Simulation summary

crystal	case	theory	remark	result
methylated a-SiO₂ representing SiOCH, with surface densities of 2.8 nm⁻² for Si-CH₃ and 1.4 nm⁻² for OH	reaction O-H* + Ru(C6H6)(chd) → O-Ru(C6H6)(chd·H)* (Ru(C6H6)(chd) = (benzene)(1,3-cyclohexadiene)ruthenium), at a gas pressure of 10 Pa, in a 1.45 nm² simulation cell	transition-state theory on HSE06-D3(BJ)//r2SCAN+rVV10	r2SCAN+rVV10 missed its lab check on sticking probabilities; a lower path may exist; one patch of a glass that a learned potential made; the product can fall back, so it assumes a further step that takes 1 s; the slab may have a lower form	log10 of the net rate per site in s⁻¹, ignoring competing reactions (150 °C) -8.9; log10 of the net rate per site in s⁻¹, ignoring competing reactions (250 °C) -10.2; log10 of the net rate per site in s⁻¹, ignoring competing reactions (350 °C) -11.1; log10 of the net rate per site in s⁻¹, ignoring competing reactions (450 °C) -11.7
amorphous Si3N4 with 4.3 NH2 and 4.3 NH per nm²	reaction N-H* + WF6 → N-WF5* + HF, 1.16 nm² cell, gas at 10 Pa	transition-state theory on HSE06-D3(BJ)//r2SCAN+rVV10	r2SCAN+rVV10 missed its lab check on sticking probabilities; its edge-sharing tetrahedra may be unusually reactive; one patch of a glass that a learned potential made; the adsorbed molecule has a nearly broken bond; the saddle may be that of another motion; the slab has a lower form	log10 of the net rate per site in s⁻¹, ignoring competing reactions (150 °C) 4.2; log10 of the net rate per site in s⁻¹, ignoring competing reactions (250 °C) 4.1; log10 of the net rate per site in s⁻¹, ignoring competing reactions (350 °C) 4.1; log10 of the net rate per site in s⁻¹, ignoring competing reactions (450 °C) 4.0
clean (0001) surface of ruthenium	reaction HfCl4 → HfCl3* + Cl* at a full inhibitor layer of thiophene (bound by thiophene → C4H4S*; 2.5 per nm²), at a gas pressure of 10 Pa, in a 1.57 nm² simulation cell	transition-state theory on optB88-vdW//r2SCAN+rVV10	not checked against measurements; an unconfirmed saddle; the product can fall back, so it assumes a further step that takes 1 s; with estimated vibrations	log10 of the net rate per site in s⁻¹, ignoring competing reactions (150 °C) -4.5; log10 of the net rate per site in s⁻¹, ignoring competing reactions (250 °C) -6.2; log10 of the net rate per site in s⁻¹, ignoring competing reactions (350 °C) -7.3
non-crystalline HfO₂ with 6.7 surface OH groups per square nanometer	reaction Hf(NMe2)4 → HfC8H24N4(H)* (in which the surface's O-H bond parts, with what it took from the surface in brackets; Hf(NMe2)4 = tetrakis(dimethylamido)hafnium) at a full inhibitor layer of butanethiol (bound by BuSH + OH* → C4H9S* + H2O; 3.3 per nm²), less one molecule per cell,, at a gas pressure of 10 Pa, in a 1.19 nm² simulation cell	transition-state theory on optB88-vdW//r2SCAN+rVV10	not checked against measurements; from a constrained structure, not a true saddle; one patch of a glass that a learned potential made; the product can fall back, so it assumes a further step that takes 1 s; with estimated vibrations	log10 of the net rate per site in s⁻¹, ignoring competing reactions (150 °C) 3.2; log10 of the net rate per site in s⁻¹, ignoring competing reactions (250 °C) -1.4; log10 of the net rate per site in s⁻¹, ignoring competing reactions (350 °C) -4.5
bare W(110)	reaction Hf(NEtMe)4 → C12H31HfN4* + H* (by C-H scission; Hf(NEtMe)4 = tetrakis(ethylmethylamido)hafnium) at a full inhibitor layer of aniline (bound by aniline → C6H6N* + ½ H2; 2.0 per nm²), 1.48 nm² cell, gas at 10 Pa	transition-state theory on r2SCAN+rVV10	not checked against measurements; an unconfirmed saddle; assumes that the H is carried off; with estimated vibrations	log10 of the net rate per site in s⁻¹, ignoring competing reactions (150 °C) 2.0; log10 of the net rate per site in s⁻¹, ignoring competing reactions (250 °C) 0.2; log10 of the net rate per site in s⁻¹, ignoring competing reactions (350 °C) -1.0
amorphous Al2O3 with 7.2 OH per nm²	reaction Mo(cht)(CO)3 → Mo(cht)(CO)2* + CO (Mo(cht)(CO)3 = tricarbonyl(cycloheptatriene)molybdenum) at a full inhibitor layer of butylphosphonic acid (bound by BuPO3H2 + OH* → PC4H10O3* + H2O; 5.4 per nm²), 1.11 nm² cell, gas at 10 Pa	transition-state theory on r2SCAN+rVV10	not checked against measurements; from a constrained structure, not a true saddle; one patch of a glass that a learned potential made; the final products' energy is unknown; the reference layer relaxed to a lower form; the slab has a lower form; with estimated vibrations	log10 of the net rate per site in s⁻¹, ignoring competing reactions (150 °C) -154.4; log10 of the net rate per site in s⁻¹, ignoring competing reactions (250 °C) -125.3; log10 of the net rate per site in s⁻¹, ignoring competing reactions (350 °C) -105.5